GGA-PBE gives ScCu2 in #139 (+1.6% biaxial strain in the (001) plane, other dimensions held) a density of states within about 0.2 eV of the Fermi level of 0.403 states/eV per atom, a mean Fermi velocity of 4.965 10⁵ m/s, an energy relative to the unstrained cell of 4.792 meV/atom and a mean in-plane stress, positive in tension of 3.168 GPa.
r2SCAN meta-GGA gives MgY2NiAg in #65 (+4.5% biaxial strain in the (100) plane) a density of states within about 0.2 eV of the Fermi level of 0.770 states/eV per atom.
GGA-PBE predicts that Si2GeSn in #160 has a density of states within about 0.2 eV of the Fermi level of 0.059 states/eV per atom.
GGA-PBE predicts that Ti4C3N in #221 has a density of states within about 0.2 eV of the Fermi level of 0.220 states/eV per atom.
GGA-PBE gives L12 Pt3In a density of states within about 0.2 eV of the Fermi level of 0.778 states/eV per atom, a mean Fermi velocity of 3.845 10⁵ m/s, a Drude plasma energy (mean over directions) of 4.775 eV and a resistivity times mean free path, ρλ (mean over directions) of 9.803 10⁻¹⁶ Ω m².
GGA-PBEsol predicts that Pb2HgSn2Te5 in #99 (+2% biaxial strain in the (001) plane) (remark: doubtful: the k-mesh, or the interpolation on it, may be too coarse) has a density of states within about 0.2 eV of the Fermi level of 0.339 states/eV per atom, an energy relative to the unstrained cell of 8.452 meV/atom and a mean in-plane stress, positive in tension of 2.111 GPa.
r2SCAN meta-GGA predicts that ZrSi2CGe2 in Cm (remark: doubtful) has a density of states within about 0.2 eV of the Fermi level of 0.288 states/eV per atom.
GGA-PBE gives CuSbTe2 (copper antimony ditelluride) in #160 a density of states within about 0.2 eV of the Fermi level of 0.368 states/eV per atom and a mean Fermi velocity of 3.568 10⁵ m/s.
GGA-PBE gives Ti3VSi4 in Pm a density of states within about 0.2 eV of the Fermi level of 0.554 states/eV per atom.
GGA-PBEsol gives PbBe2Ge2 in P4/nmm (remark: doubtful) a density of states within about 0.2 eV of the Fermi level of 0.221 states/eV per atom.
GGA-PBEsol predicts that HfNb4N5 in #71 has a density of states within about 0.2 eV of the Fermi level of 0.347 states/eV per atom.
SCAN gives SnSiGe2 in #160 (remark: doubtful) a density of states within about 0.2 eV of the Fermi level of 0.038 states/eV per atom.